First-principles data

At the r2SCAN level, La₃RhAuO (P2₁/m, #11) shows a states at the Fermi level per eV per atom of its element (La 5d) of 0.68, a states at the Fermi level per eV per atom of its element (La 4f) of 0.060, a states at the Fermi level per eV per atom of its element (Rh 4d) of 0.10, a states at the Fermi level per eV per atom of its element (Au 5d) of 0.033 and a states at the Fermi level per eV per atom of its element (O 2p) of 0.049.

At the r2SCAN+U+rVV10 level, Rb3MnCl5 (I4/mcm) shows an electron density of states mass of 5.6 m_e, an effective density of conduction states at 300 K of 3.3e+20 per cm³, a distance to the next conduction band of its spin of 0.02 eV, a hole mass of 15 m_e, a hole density of states mass of 15 m_e and an effective density of valence states at 300 K of 1.4e+21 per cm³.